Calculated properties

Al3Ga2PSb4 in R3m, no. 160 | DFT (PBEsol) | atomic volume 27.1 Å3/atom